Compound, Symmetry, Method, Result
Y-Bi compound YBi₂, Pnma, r²SCAN+rVV10, reflectivity (450 nm) 58 %; reflectivity (550 nm) 61 %; reflectivity (633 nm) 56 %; reflectivity (650 nm) 56 %
Ca-Pd-Ga compound Ca₃PdGa₃, C2/m, r2SCAN, product of resistivity and electron mean free path along the least favourable axis 44.2 ×10⁻¹⁶ Ω m²